Computed values

We ran vdW-DF-cx on Mn8V3FeAl4 (Pm-3m) (remark: doubtful: it includes the strain energy of another functional's geometry) and found that its E_mix (ref. Mn2FeAl and Mn2VAl, both Fm-3m) is -11.89 meV per atom.